DFT results

r²SCAN and r²SCAN+rVV10 gives InI2 (Pnna) a highest polar longitudinal optical phonon frequency of 198 cm⁻¹.
r2SCAN gives V4AlC3 MAX phase (P63/mmc) an rms displacement of V along c at 298 K of 0.051 Å, a square root of the mean-square displacement (MSD) of V along an axis normal to c at 298 K of 0.050 Å, an rms displacement of Al along c at 298 K of 0.060 Å, a square root of the mean-square displacement (MSD) of Al along an axis normal to c at 298 K of 0.077 Å, an rms displacement of C along c at 298 K of 0.058 Å and a square root of the mean-square displacement (MSD) of C along an axis normal to c at 298 K of 0.055 Å.
r²SCAN+U gives CuCrO2 (R-3m) (at 600 K) a lattice heat conductivity of 26 W/m-K, a κL (isotopically pure) of 26 W/m-K, a lattice thermal conductivity at a crystallite size of 100 nm of 16 W/m-K, a phononic thermal diffusivity of 7.4 mm²/s, a ρc_v of 3.50 MJ/(m³ K) and a heat-capacity-weighted anharmonic phonon linewidth as a percentage of frequency of 2.6.
HSE06 gives SrRu2O6 (P63/mcm) an ion-clamped dielectric constant of 6.31, a refractive index (RI) of 2.51, an optical anisotropy Δn of 0.958, a reflectance in the transparent region below the gap of 0.185 and an optical polarizability of 19.0 Å³ per formula unit.
r2SCAN predicts that AgBiOF2 (Cmcm) (at T = 300 K) has a κL along a in a single 100 nm grain of 2.1 W/m-K, a b-axis lattice thermal conductivity of a single 100 nm grain of 0.96 W/m-K and a lattice contribution to the thermal conductivity along c within one grain of size 100 nm of 1.9 W/m-K.
r2SCAN predicts that GdScS3 (Pnma) has a formation energy per atom of -2.29 eV atom⁻¹.
r2SCAN predicts that YGeF7 (P21/c) (at T = 300 K) has a median heat-carrier MFP of 31 nm, a median heat-carrier speed of 3.0 km s⁻¹ and a median phonon scattering time for heat-carrying modes of 8.7 ps.
r2SCAN gives Nd(HCO2)3 (R3m) a vibrational Helmholtz free energy at 50 K of 154 meV per atom, a vibrational Helmholtz free energy at 100 K of 153 meV per atom, a vibrational Helmholtz free energy at 200 K of 145 meV per atom, a vibrational Helmholtz free energy at 298 K of 131 meV per atom, a vibrational Helmholtz free energy at 600 K of 63 meV per atom and a vibrational Helmholtz free energy at 1000 K of -70 meV per atom.
HSE06 + SOC predicts that SrAu2P4 (Fddd) has an undoped c-axis Seebeck coefficient at 300 K of -893 uV/K, an undoped c-axis Seebeck coefficient at 600 K of -558 uV/K and an undoped c-axis Seebeck coefficient at 900 K of -445 uV/K.
r²SCAN + SOC predicts that ordered Cd0.2Zn0.8Te0.8S0.2 (Imm2) has an intrinsic charge-carrier density (ni, 900 K) of 3.2e+15 cm⁻³.
r2SCAN predicts that Li4Ga3Si3O12Br (P-43n) has a formation energy per atom of -2.52 eV atom⁻¹.
r²SCAN+rVV10 predicts that orthorhombic GeS2 (Fdd2) (at T = 300 K) has a 50% thermal conductivity accumulation frequency of 32 cm⁻¹ and a 90% thermal conductivity accumulation frequency of 192 cm⁻¹.
r²SCAN and r²SCAN+rVV10 gives Bi2OS2 (P4/nmm) an ion-clamped dielectric constant of 13.6, an ionic dielectric constant of 121, a refractive index (RI) of 3.68, an optical anisotropy Δn of 1.096, a reflectance in the transparent region below the gap of 0.328 and an optical polarizability of 20.9 Å³ per formula unit.
r2SCAN gives orthorhombic Ca2Sn (at T = 600 K) a lattice heat conductivity of 0.79 W/m-K, a κL (isotopically pure) of 0.80 W/m-K, a lattice thermal conductivity at a crystallite size of 100 nm of 0.69 W/m-K, a phononic thermal diffusivity of 0.61 mm²/s, a ρc_v of 1.29 MJ/(m³ K) and a heat-capacity-weighted anharmonic phonon linewidth as a percentage of frequency of 4.9.
r2SCAN predicts that Hf2CP (P63/mmc) has an average phonon frequency of the Hf atoms of 138 cm⁻¹, an average phonon frequency of the C atoms of 512 cm⁻¹ and an average phonon frequency of the P atoms of 320 cm⁻¹.
r2SCAN predicts that InPSeS3 (P1) has a powder d_eff of 32.3 pm/V, a maximum second-order NLO coefficient d for co-polarized fundamental and SH waves of 54.6 pm/V and a Miller's delta of 0.326 pm/V.
r²SCAN + SOC predicts that hole carriers in Ba2Sr2Bi2S (I4/mmm) (remark: The undoped crystal's own electrons and holes change the coefficient by 10 μV/K or more up to 10¹⁸ per cm³ at 600 K and up to 10¹⁹ at 900 K, and the second set's often at heavier doping and lower temperature too. Those values hang on the gap, and on giving electrons and holes the same relaxation time. r2SCAN usually makes a gap too narrow. HSE06 gives these bands a gap of 0.60 eV) has a Seebeck coefficient S at T = 900 K and doping concentration 1e+18 cm⁻³ of 23 uV/K, a Seebeck coefficient S at T = 900 K and doping concentration 1e+19 cm⁻³ of 314 uV/K, a Seebeck coefficient S at T = 900 K and doping concentration 1e+20 cm⁻³ of 202 uV/K and a Seebeck coefficient S at T = 900 K and doping concentration 1e+21 cm⁻³ of 61 uV/K.
r2SCAN gives Sc2Se3 (R-3) (at T = 600 K) a lattice heat conductivity of 2.2 W/m-K, a κL (isotopically pure) of 2.2 W/m-K, a lattice thermal conductivity at a crystallite size of 100 nm of 1.7 W/m-K, a phononic thermal diffusivity of 1.3 mm²/s, a ρc_v of 1.66 MJ/(m³ K) and a heat-capacity-weighted anharmonic phonon linewidth as a percentage of frequency of 3.5.
r²SCAN+rVV10 gives AgAlGeTe4 (I-4) (at T = 600 K) a phonon thermal conductivity along the a axis of 1.2 W/m-K, a lattice thermal conductivity along the b axis of 1.2 W/m-K and a LTC along the c-axis of 1.2 W/m-K.
r²SCAN+rVV10 predicts that GaGeSb (P-3m1) (at T = 300 K) has a 50% thermal conductivity accumulation frequency of 44 cm⁻¹ and a 90% thermal conductivity accumulation frequency of 94 cm⁻¹.
HSE06 + SOC predicts that MoN2 (P63/mmc) has a thermopower S (undoped, T = 900 K) of 197 uV/K.
r2SCAN predicts that BaAg2GeS4 (I222) has a highest polar longitudinal optical phonon frequency of 404 cm⁻¹.
r2SCAN predicts that the O 1s core level of Mg3V2O8 (Cmce) (reference: IrO2, in space group 136) has an EB referred to the valence-band maximum (VBM) of 528.02 eV, a binding energy shift ΔEB of -1.98 eV, an initial-state BE shift of -3.62 eV and a core-hole screening contribution to the binding energy shift of 1.64 eV.
HSE06 gives LiLa2FeO6 (R-3) an ion-clamped dielectric constant of 5.64, a refractive index (RI) of 2.37, an optical anisotropy Δn of 0.014, a reflectance in the transparent region below the gap of 0.166 and an optical polarizability of 16.3 Å³ per formula unit.